First-principles data

Compound & Symmetry & System & Theory & Remark & Total (electronic + ionic) dielectric constant \\
\hline
Se$_{2}$SnSr & R-3m, no. 166 & - & DFT (PBEsol) & doubtful & 33.2 \\
ZnAlBS4 & I-4 & - & DFT (PBEsol) & - & 8.3 \\
sodium metaantimonite & C2/c, no. 15 & - & DFT (PBEsol) & doubtful: it relaxed to a cell whose proportions differ from the given one's by over 8% & 15.2 \\
Ca$_{2}$Se$_{3}$Sr & Immm, no. 71 & - & DFT (PBEsol) & - & 12.2 \\
Li4CdN2 & R-3m & - & DFT (PBEsol) & - & 11.1 \\
C$_{7}$Si$_{4}$Ti$_{3}$ & R3m, no. 160 & +2% biaxial strain in the (10-10) plane & DFT (PBEsol) & doubtful & 19.7 \\
AgBSSe & I2$_{1}$2$_{1}$2$_{1}$, no. 24 & - & r2SCAN+D4 & - & 10.0 \\
AsCaGaO & P6$_{3}$mc, no. 186 & on the lattice of CaAlAsO & r2SCAN+D3(BJ)-ATM & - & 12.6 \\